Simulation summary

[SCC-DFTB+LJ (tight binding)] C18H10S4 [P-1, no. 2], at 6 GPa: effective mass of electrons = 0.96 m0
[rVV10] C2H12Ga2N2 [P21/c, no. 14]: effective mass of electrons = 1.01 m0